Computed values

Q: What does HSE give for a nearest-neighbor Te_Si–Cl_i pair in elemental silicon?
A: The binding energy (energy cost of separating the pair) for p-type limit, E_F = E_v is -0.57 eV, the binding energy (energy cost of separating the pair) for E_F = E_v + E_g/2 is 0.57 eV, the binding energy (energy cost of separating the pair) for n-type limit, E_F = E_c is 1.10 eV and the binding energy (energy cost of separating the pair) for neutral pair from neutral constituents is 1.10 eV.

Q: What does HSE give for a nearest-neighbor C_O–W_Hf pair in monoclinic hafnium(IV) oxide (space group #14) (remark: C_O–W_Hf can rearrange into a lower defect)?
A: The binding energy (energy cost of separating the pair) for (C_O-W_Hf)⁺² from C_O⁺¹ + W_Hf⁺¹ is 1.76 eV, the binding energy (energy cost of separating the pair) for (C_O-W_Hf)⁰ from C_O⁻¹ + W_Hf⁺¹ is 3.24 eV, the binding energy (energy cost of separating the pair) for (C_O-W_Hf)⁻¹ from C_O⁻² + W_Hf⁺¹ is 2.00 eV, the binding energy (energy cost of separating the pair) for (C_O-W_Hf)⁻² from C_O⁻² + W_Hf⁰ is 0.47 eV and the binding energy (energy cost of separating the pair) for (C_O-W_Hf)⁻³ from C_O⁻² + W_Hf⁻¹ is -0.18 eV.

Q: What does HSE give for a nearest-neighbor C_N–O_N pair in gallium mononitride (remark: the host may rearrange around C_N(+3))?
A: The binding energy (energy cost of separating the pair) for p-type limit, E_F = E_v is -0.20 eV.

Q: What does r²SCAN give for La on Zr's site next to a vacancy of O in monoclinic ZrO2 (space group P21/c)?
A: The binding energy (energy cost of separating the pair) for (La_Zr-V_O)⁺² from La_Zr⁰ + V_O⁺² is 0.48 eV, the binding energy (energy cost of separating the pair) for (La_Zr-V_O)⁺¹ from La_Zr⁻¹ + V_O⁺² is 1.16 eV, the binding energy (energy cost of separating the pair) for (La_Zr-V_O)⁰ from La_Zr⁻¹ + V_O⁺¹ is 0.86 eV, the binding energy (energy cost of separating the pair) for (La_Zr-V_O)⁻¹ from La_Zr⁻¹ + V_O⁰ is 0.37 eV and the binding energy (energy cost of separating the pair) for (La_Zr-V_O)⁻² from La_Zr⁻¹ + V_O⁻¹ is 0.22 eV.

Q: What does HSE give for N on O's site next to interstitial Cu in α-quartz SiO2 (space group P3221)?
A: The binding energy (energy cost of separating the pair) for (N_O-Cu_i)⁺² from N_O⁰ + Cu_i⁺² is 0.80 eV, the binding energy (energy cost of separating the pair) for (N_O-Cu_i)⁺¹ from N_O⁰ + Cu_i⁺¹ is 1.48 eV and the binding energy (energy cost of separating the pair) for (N_O-Cu_i)⁰ from N_O⁻¹ + Cu_i⁺¹ is 2.32 eV.

Task: estimate the HSE result for a nearest-neighbor B_C–V_Si pair in 3C-carborundum (remark: B_C–v_Si(0) can rearrange into a lower defect; v_Si can rearrange into a lower defect).
Answer: binding energy (energy cost of separating the pair) for (B_C-V_Si)⁰ from B_C⁰ + V_Si⁰ 1.93 eV

Task: estimate the HSE result for a nearest-neighbor Al_Sn–Sb_Sn pair in rutile tin(IV) oxide (space group #136).
Answer: binding energy (energy cost of separating the pair) for (Al_Sn-Sb_Sn)⁺¹ from Al_Sn⁰ + Sb_Sn⁺¹ 0.12 eV and binding energy (energy cost of separating the pair) for (Al_Sn-Sb_Sn)⁰ from Al_Sn⁻¹ + Sb_Sn⁺¹ 0.42 eV

Task: estimate the r²SCAN result for a nearest-neighbor Sn_Ga–Sn_Ga pair in beta-gallium sesquioxide (space group #12).
Answer: binding energy (energy cost of separating the pair) for (Sn_Ga-Sn_Ga)⁺² from Sn_Ga⁺¹ + Sn_Ga⁺¹ -0.48 eV